We ran r2SCAN on an O atom (bonded to 1 In, 1 Ga and 2 Zn; 2.87 Å from the defect) at interstitial H (charge -1; as H on metal; nearest metals Ga at 1.5 Å, Ga at 2.3 Å, Zn at 2.5 Å, Zn at 3.0 Å and Ga at 3.1 Å) in amorphous 1:1:4 indium-gallium-zinc oxide (remark: not checked against measurements; a learned potential made the glass; usually not the lowest form at this charge; without the cell's charged background, about 0.2 eV higher per unit of positive charge; with the core hole its sign may differ) and found that its initial-state O 1s core-level binding energy shift relative to the O average in the defect-free film is 0.00 eV and its ΔEB(O 1s, initial state) with respect to the same site in the defect-free cell is -0.10 eV.
We ran ωB97M-V//ωB97X-D3(BJ) on the reactant complex of the gas-phase reaction Ru(C2H5)Cp(CO)2 + Si(O)(OSiH3)3 → Ru(C2H4)Cp(CO)2 + Si(OH)(OSiH3)3 (doublet; second reactant: a molecular model of a non-bridging oxygen, which is an Si-O radical; surface modeled: silica) (remark: not checked against measurements) and found that its relative enthalpy at 298 K (vs. separated reactants) is -115.3 kJ/mol.
We ran HSE06+D3(BJ)//r²SCAN+rVV10 on a 4-atom Co cluster on CH₃-terminated Si(111), with one CH₃ per top-layer Si atom (lowest-lying isomer found, unreacted with the support) (remark: the same calculation in r2SCAN+rVV10 missed its lab check; an atom lies within the surface; may include a change of the surface itself; includes the cost of raising sunken adatoms to the surface; rests on an intact structure that is metastable against reacting with the surface; the program warned about an electronic state) and found that its energy per atom to break the cluster up completely into isolated adatoms on the surface is -0.14 eV.
When the gas-phase dissociation TeMe2 → TeMe + CH3 is calculated with ωB97M-V//ωB97X-D3(BJ) (remark: not checked against measurements), the bond dissociation energy D_0 is 2.19 eV.
We ran HSE06 ΔSCF on r²SCAN+rVV10 geometries on a C atom (in a molecule with no bond to the surface; bonded to O and 2 C; one of 2 alike) of intact adsorbed acetylacetone (enol) on α-cristobalite SiO₂(101) surface with 2.4 OSi(CH3)3 and 2.4 OH groups per nm² (surface coverage 0.61 nm⁻²) (remark: not checked against measurements; one of several forms of this termination; at best metastable, as a reacted form is lower) and found that its C 1s BE relative to C coordinated to O and 2 C in acetylacetone vapor (1.25, 1.43 and 1.50 Å from the adjacent heavy atoms) is -0.45 eV.
When the aqueous cleavage of the Si-Cl bond of SiH3-Cl by HF2⁻ (3 further explicit waters, etchant at 1 mol/L, associative path) is calculated with B3LYP-D4/C-PCM (remark: this method missed its lab check; rough, as its top isn't a saddle), the Gibbs free energy increase at 25 °C between the two points that define the ωB97M-V barrier is 28.9 kJ/mol.
We ran r²SCAN+rVV10 on SiF₂ adsorbed on the bare (111) facet of Cu (intact molecule, surface coverage 1.14 nm^-2) (remark: a lower site may have been missed) and found that its minimum Si-Cu distance between adsorbate Si and surface Cu is 2.27 Å and its largest change in Si-F bond length on adsorption is -0.006 Å.
We ran harmonic transition-state theory on rev-vdW-DF2 on the bond-breaking step that turns adsorbed SiCl₃ into adsorbed SiCl₂ plus chlorine adatom on Co/Si-terminated CoSi(100) (remark: this method missed its lab check on barriers) and found that its log10 of the forward rate coefficient in s⁻¹ at 200 °C is 11.6, its log10 of the forward rate coefficient in s⁻¹ at 300 °C is 11.9, its log10 of the forward rate coefficient in s⁻¹ at 400 °C is 12.0 and its log10 of the reverse rate constant in s⁻¹ at 300 °C, per site at unit coverages is 12.2.
We ran HISS + one-dimensional multiphonon theory with HSE06 coupling on Cu on In's site in bixbyite In2O3 in Ia-3 (on the In site with 6 O neighbours at a mean 2.18 Å, net spin 3 μB at charge +1 and 2 μB at charge 0) (remark: the spin is unsure; the carrier changes its orbital on the way; from an extrapolated curve; other routes probably dominate; such values missed their lab check badly, and real capture can be far faster) and found that its electron capture cross section by direct multiphonon emission at room temperature for the defect in charge state +1 is 2.3e-22 cm².
When Sn_S in free-standing monolayer 2H-WS₂ is calculated with r²SCAN+rVV10, the thermodynamically stable charge state with the Fermi level at mid-gap is 0.00 e.
We ran r²SCAN+rVV10 on polar Pca2₁ Hf₀.₅Zr₀.₅O₂ containing Sc on 12.5% of cation sites together with compensating O-site vacancies on 3.12% of O sites (fully relaxed, single Hf₁₄Zr₁₄Sc₄O₆₂ SQS) (remark: not checked against measurements) and found that its ⟨ε∞⟩ is 4.80.
When Hf(OEt)4 adsorbed on bare TiN(100) (coverage 0.56 per nm², intact) is calculated with rev-vdW-DF2 (remark: the same calculation in r2SCAN+rVV10 missed its lab check; counts from the monomer, though the vapour can be largely dimers), the E_ads (negative for stable adsorption) is -3.41 eV.
We ran HISS on an In dangling bond (backed by two P and one O) near the interface of HfO2 on In-terminated InP(001) (0.9 Å into the InP from interface 2, the lower cation-terminated (001) face of InP against HfO2, total charge 0, reaction: In• + H2 → In-H + H) (remark: one path at one site in one model; the dangling bond's spin starts on another atom; the released atom ends up bonded, not free; not checked against measurements) and found that its Ea,fwd is 1.94 eV, its Ea,rev is 0.82 eV and its ΔE_rxn is 1.13 eV.
We ran CCSD(T)//PBE0-D3(BJ) on the gas-phase reaction W(C6H6)(CO)3 → W(C6H6)(CO)2 + CO (remark: a ground state's spin is unsure) and found that its BDE at 298 K is 238.0 kJ/mol.
We ran HSE06-D3(BJ)//r²SCAN+rVV10 on the reaction O-H* + B2H6 → O-B2H5* + H2 on a-HfO₂ (6.7 OH/nm²) (in-plane cell area 1.19 nm²) (remark: r2SCAN+rVV10 missed its lab check on barriers; a lower path may exist; one patch of a glass that a learned potential made; other bonds change too) and found that its activation barrier from the adsorbed state is 0.89 eV, its ETS − E(separated reactants) is 0.26 eV and its greatest barrier out of a local minimum on the reaction path is 1.20 eV.
When a Ga atom (neighbours O at 1.82, 1.83 and 1.86 Å; H at 1.62 Å; nearest metal Zn at 3.09 Å; 1.39 Å from the defect) at an O vacancy holding two H (charge +2; as one H on metal and a hydroxyl; the missing O was bonded to 2 Ga and 1 Zn; nearest metals Ga at 1.4 Å, Zn at 1.9 Å, Ga at 2.3 Å, Zn at 3.6 Å and Zn at 3.6 Å) in amorphous Ga-Zn oxide (Ga:Zn = 1:5) is calculated with LAK ΔSCF on r²SCAN geometries (remark: not checked against measurements; a learned potential made the glass; includes a lasting rearrangement of the glass; without the cell's charged background, about 0.2 eV higher per unit of positive charge), the EB(Ga 2p) − ⟨EB(Ga 2p, defect-free film)⟩ is 0.23 eV.
We ran r²SCAN+rVV10 on an O atom (bonded to C; one of 3 alike) of intact adsorbed Co(CO)3(NO) on adsorbate-free CoSi₂(111) cut to expose an intact Si-Co-Si sandwich layer (surface coverage 0.91 nm⁻²) (remark: at best metastable, as a reacted form is lower) and found that its d(O–C) is 1.14 Å and its height h above the top non-H atom of the adsorbate-free slab is 3.5 Å.
We ran HSE06 on a Ga vacancy defect (Vac_Ga) in wurtzite gallium nitride (charge 0, spin 3/2, about C3v symmetry, nucleus: Ga with 4 N at 1.94 to 1.96 Å, 4.93 Å from the atom with the most spin) (remark: the isotropic part lacks core polarization) and found that its A_iso(⁶⁹Ga) is -2.89 MHz and its ⁶⁹Ga anisotropic hyperfine parameter b (A∥ = a + 2b) is -0.05 MHz.
We ran PBEsol Born charges on the cell's unreacted N-H bonds (22, held in place) around the step N-H* + SiH3(NiPr2) → N-SiH3* + HNiPr2 on β-Si3N4(0001) with 6.0 NH2 and 6.0 NH per nm² (1.5 nm² cell) (remark: not checked against measurements; rough, from few k-points) and found that its combined infrared band strength of their stretches prior to the step, for polarisation normal to the surface is 229 km/mol.
When the O-site N dopant in amorphous InGaZnO (In/Ga/Zn = 1/1/2) (O site, original bond lengths 1.90 Å (Ga), 2.08 Å (Zn), 2.09 Å (In), 2.25 Å (Zn)) is calculated with HISS (remark: a learned potential made the glass; not checked against measurements, and a related check on crystals missed; one site in one model), the reaction energy Er for occupying the vacant O site from ½N₂ (charge state going from 0 to -1, electron chemical potential at the CBM, negative if downhill) is -0.58 eV and the reaction energy Er for occupying the vacant O site from ½N₂ (charge state going from +2 to -1, electron chemical potential at the CBM, negative if downhill) is -1.40 eV.
We ran PBE0-D3(BJ)//ωB97X-D3(BJ) on the gas-phase dissociative electron attachment e⁻ + MoCpH(CO)3 → MoH(CO)3⁻ + Cp (remark: not checked against measurements) and found that its thermochemical threshold at 0 K is 1.99 eV.
When the tetragonal P42/nmc phase of ZrO₂ with Y (3.12% of cation sites) and Sc (3.12% of cation sites), charge-balanced by vacancies on 1.56% of the O sublattice (fully relaxed, single Zr₃₀YScO₆₃ SQS) is calculated with r²SCAN+rVV10 (remark: not checked against measurements), the ⟨ε∞⟩ is 5.05.
We ran rev-vdW-DF2 on N₂H₄* dissociation to NH₂NH* and H* on the PhEt-covered Ru(0001) surface (1.3 PhEt/nm²) (1.59 nm² cell, PhEt: ethylbenzene) and found that its stretched N-H bond length in the TS geometry (bond breaking) is 1.48 Å, its magnitude of the imaginary frequency at the transition state in the rigid-slab approximation is 1157 cm⁻¹, its net Bader charge of the adsorbate at the transition state is -0.21 e and its ZPVE correction to the forward barrier height is -0.25 eV.
When C₂H₅* + O* -> C₂H₄* + OH* on Pt (111) is calculated with RPBE//rev-vdW-DF2 (remark: not checked against measurements), the reaction energy E_rxn, non-interacting separate adsorbates is -0.16 eV.